Calculated properties

| Crystal | Symmetry | Theory | Remark | Result |
|---|---|---|---|---|
| hexagonal RbAgSe | P6_3/mmc | HLE16 | - | hole conductivity effective mass (directional harmonic mean) 0.394 m₀ |
| monoclinic NaAlS2 | C2/c | v2-sregTM | doubtful | hole conductivity effective mass (directional harmonic mean) 1.736 m₀ |
| triclinic BaCuAgSnS3Se | P1 | DFT-PBEsol | - | hole conductivity effective mass (directional harmonic mean) 0.777 m₀; maximum phonon frequency at Γ (simulation cell) 355.0 cm⁻¹ |
| SrCaS2 | R-3m | DFT (LDA) | - | hole conductivity effective mass (directional harmonic mean) 0.470 m₀ |
| ScGa2AlN4 | P-42m | mTASK | - | hole conductivity effective mass (directional harmonic mean) 1.425 m₀ |
| CsRb2KAu2Bi2 | Pm | DFT-PBEsol | doubtful | hole conductivity effective mass (directional harmonic mean) 1.425 m₀ |
| rhombohedral Y2Sc2InN5 | R3m | r2SCAN+D3(BJ) | - | hole conductivity effective mass (directional harmonic mean) 0.432 m₀ |
| tetragonal K2CsOBr | P4/mmm | GAM | doubtful: the gap is so narrow that the bands may be inverted | hole conductivity effective mass (directional harmonic mean) 0.760 m₀ |
| tetragonal NaGaGeO4 | I-4 | revTPSS | - | hole conductivity effective mass (directional harmonic mean) 2.647 m₀ |
| BaSrCa4P4 | C2/m | DFT-r2SCAN | doubtful | hole conductivity effective mass (directional harmonic mean) 0.884 m₀ |
| trigonal ordered CdBe2S1.5Se1.5 | P3m1 | DFT-r2SCAN | - | hole conductivity effective mass (directional harmonic mean) 0.669 m₀ |
| monoclinic Sc2InYN4 | C2/m | DFT-r2SCAN | - | hole conductivity effective mass (directional harmonic mean) 0.601 m₀ |